Simulation summary

When orthorhombic silver telluride (Ag₂Te₃) [Immm, #71] is calculated with MS-PBEl (remark: doubtful: it includes the strain energy of another functional's geometry), the energy of formation is 0.01 eV per atom.
When As2PS6 [P-31m] is calculated with PBEsol+D3(BJ), the energy of formation is -0.23 eV per atom.
When monoclinic intermetallic Eu₅Pd₂ [C2/c, #15] is calculated with PET-OMat-S (machine-learned potential), the energy of formation is -0.50 eV per atom.
We ran r2SCAN meta-GGA on trigonal neodymium aluminum silicide (NdAlSi₂) [P3̄m1, #164] and found that its energy of formation is -0.54 eV per atom.